DFT (PBE) predicts that a Hf5CN4(110) slab (I4/m, #87) (5.1 Å thick layer) has a work function φ of 2.7 eV.
PBE+D3(BJ) predicts that a nanosheet of BiSbI6 (P312, #149) (1L) has an E_f of -0.6 eV atom⁻¹.
optB88-vdW gives InGaAl5PAs6 (Cm, #8) (remark: doubtful) a harmonic mean of the directional hole effective masses of 0.212 mₑ.
DFT (r2SCAN) gives ordered Sc0.5Al0.25In0.25N (Pmmm, #47) an electron effective mass of 0.33 mₑ.